DFT results

| Compound | Space group | Case | experiment | Theory | Remark | Result |
|---|---|---|---|---|---|---|
| CaYRhGa(010) surface | Amm2 | 8.1 Å slab | - | DFT-r2SCAN | - | average DOS within approximately ±0.2 eV of the Fermi level 0.559 states/eV per atom |
| SrCaAuAl | Amm2 | neutral V_{Ca}, 24 atoms per supercell | - | DFT (LDA) | - | average DOS within approximately ±0.4 eV of the Fermi level 0.745 states/eV per atom |
| Y₄PdZn₂Al | - | (101̄0)-oriented slab, slab thickness ca. 7 Å, Miller indices {211} in the underlying cubic lattice, Sn substitution at the outermost Al positions | - | DFT-PBEsol | - | average DOS within approximately ±0.2 eV of the Fermi level 0.855 states/eV per atom |
| Y2Fe3Si | P63/mmc | - | - | DFT-PBEsol | - | volume 15.3 Å³/atom |
| CsAlCl₄(100) surface | Pnma | 17.5 Å slab | - | PBEsol+D3 | - | ionization potential 7.00 eV |
| BaMg₂N₂O₈ | P3̄ | - | - | DFT-HSE06 | - | calculated band gap 6.57 eV |
| MnPd₃Al₄(110) surface | P4/mmm | 6.3 Å slab | - | DFT-r2SCAN | - | average DOS within approximately ±0.2 eV of the Fermi level 0.433 states/eV per atom; electron spin polarization in an energy window around EF -5.68 %; highest spin moment of any atom 3.981 μB |
| V₁₁Pt | Immm | - | - | DFT-PBEsol | - | volume 13.0 Å³/atom |
| AgCd₂GaO₄ | I4̄2m | - | - | DFT-r2SCAN | - | calculated band gap 0.00 eV |
| InGaAsSb | Pmn2₁ | neutral V_{Ga}, relative to the pure elements, supercell of 32 atoms | - | DFT (LDA) | doubtful: it includes the strain energy of another functional's geometry | E_f 2.73 eV |
| CdSnZn2Te4 | I-4 | (100) surface, 9.8 Å film | - | r2SCAN+rVV10 | - | ionization potential 5.28 eV |
| AgS2 | P2/c | neutral S vacancy (site 1 of 2), 24-atom cell, Ag-rich | - | r2SCAN+D4 | - | E_f 1.18 eV |
| Ti₃Ni | Pm3̄n | Co_{Ni}, substituted fraction x = 1/8 | - | DFT-PBEsol | - | average DOS within approximately ±0.4 eV of the Fermi level 1.324 states/eV per atom |
| CaTi2O4-type MgAl₂O₄ | - | Rh_{Al}, substituted fraction x = 1/12 | - | DFT-r2SCAN | - | lattice parameter a 2.793 Å; cell parameter along the b axis 9.222 Å; lattice constant c 9.411 Å; avg. dopant–NN distance (6 neighbors) 2.027 Å; relative change in mean atomic volume 1.617 % |
| Sc₂In₃(100) surface | P4/m | 17.7 Å slab | - | DFT-r2SCAN | - | average nearest-neighbour interatomic distance 3.050 Å; film thickness (nucleus to nucleus) 16.96 Å; shortest interatomic distance d_min 2.979 Å |
| IrRh4Al5 | P4/mmm | neutral Al vacancy (site 3 of 3), 40-atom cell | - | DFT-HSE06 | - | average DOS within approximately ±0.4 eV of the Fermi level 0.132 states/eV per atom |
| MgZn₅S₄Se₂ | P3m1 | neutral V_{Zn} (site 5 of 5), 36 atoms per supercell | - | DD-PBE0 | doubtful: the moment doesn't fit the electron count, so bands are partly filled on this k-mesh | calculated width of the largest electronic gap close to EF 2.256 eV; calculated energy of the lowest unoccupied state relative to the highest occupied state 0.000 eV; total magnetic moment per cell 1 μB; highest spin moment of any atom 0.347 μB |
| wurtzite CdTe | P63mc | - | a = 4.57, c = 7.47 Å (hexagonal) | DFT-r2SCAN | - | lattice parameter a 4.632 Å; lattice constant c 7.594 Å |
| NbWS₄ | P1 | neutral V_{W}, 36 atoms per supercell | - | GFN1-xTB (tight binding) | doubtful: this method may have relaxed the cell to another structure than the given one | average DOS within approximately ±0.4 eV of the Fermi level 0.567 states/eV per atom |
| RuAsS | P2₁ | - | RuAsS (arsenopyrite type, P21/c): optical gap 1.2 eV (298 K, approximate, diffuse reflectance) | DFT-HSE06 | - | calculated band gap 1.85 eV |
| Cs₂NbSeCl₅(100) surface | I4mm | 14.6 Å slab | - | GAM | - | ionization potential 6.27 eV |
| In₂GaAl₄P₇ | Imm2 | neutral Ga_{P} (next to 4 Al), 28 atoms per supercell | - | TM | doubtful: the moment doesn't fit the electron count, so bands are partly filled on this k-mesh | total magnetic moment per cell 1.63 μB; highest spin moment of any atom 0.299 μB |
| MgIr₃ | I4/mmm | neutral V_{Mg}, 32 atoms per supercell | - | DFT-r2SCAN | - | average outward displacement of the defect's nearest neighbors -0.056 Å; maximum atomic displacement in the host lattice 0.062 Å |
| LiVTiSe₄(010) surface | Cm | 8.7 Å slab | - | DFT-r2SCAN | doubtful | net magnetic moment μ 0.17 μB/atom |